Calculated properties

formula & space group & case & method & remark & result \\
\hline
KAsO$_{3}$ & P$\bar{1}$, triclinic & (001) facet & DFT-r2SCAN & - & surface formation energy 0.14 J m⁻² \\
ZrTi3N & Cm & - & DFT-r2SCAN & - & calculated density 5.25 g/cm^3; E$_{hull}$ (compound itself excluded from the hull) 80 meV/atom; atomization energy per atom 5.71 eV per atom; DOS(E$_{F}$) 0.81 per eV per atom \\
Ni$_{9}$O$_{10}$ & P$\bar{1}$, triclinic & - & r2SCAN+U+rVV10 & - & net magnetic moment μ 0.00 Bohr magnetons per atom \\
Tl2PdBr4 & P4/mmm & (201) surface & r2SCAN+rVV10 & - & surface formation energy 0.23 J m⁻² \\
L10 MnIr & - & - & DFT-r2SCAN & - & calculated density 15.14 g/cm^3; E$_{hull}$ (compound itself excluded from the hull) -127 meV/atom; atomization energy per atom 5.65 eV per atom; DOS(E$_{F}$) 0.47 per eV per atom \\
CrSnSbO$_{6}$ & P4$_{2}$nm, tetragonal & (110) facet & r2SCAN+U & - & surface formation energy 1.43 J m⁻² \\
Th$_{3}$AsTe$_{3}$ & P2$_{1}$/m, monoclinic & - & r2SCAN+rVV10 & - & V/N 33.2 Å³ per atom \\
Fe2Ni9Cu & P4/mmm & - & DFT-r2SCAN & - & average energy of a set of vacancies 1.66 eV \\
Pb2UO5 & C2/c & - & DD-RSH-CAM with spin-orbit coupling & - & theoretical energy band gap 3.67 eV \\
Na$_{2}$AgAl$_{3}$(P$_{2}$S$_{6}$)$_{3}$ & C2, monoclinic & (001) facet & r2SCAN+rVV10 & - & surface formation energy 0.13 J m⁻² \\
YWB$_{4}$ & Pbam, orthorhombic & - & r2SCAN+rVV10 & - & elastic shear modulus 209 GPa; Young's modulus (Y) 482 GPa \\
La$_{17}$Sn$_{6}$VO$_{36}$ & P1, triclinic & (010) facet & DFT-r2SCAN & perhaps lowered by a distortion & surface formation energy 0.73 J m⁻² \\